Computed values

Calculations on the copper interstitial neighboring nitrogen replacing oxygen in monoclinic HfO₂ (P2₁/c, monoclinic) (charge +1, spin 1/2, on the O site with 3 Hf at a mean 2.08 Å, about C1 symmetry, nucleus: Cu with 1 N at 1.90 Å, 3 O at 1.94 to 1.95 Å and 2 Hf at 2.52 to 2.54 Å, part of the defect and with the most spin) with DD-PBE0 on HSE06 geometries (remark: not checked against measurements) yield a ⁶³Cu quadrupole coupling constant C_Q of -14.7 MHz.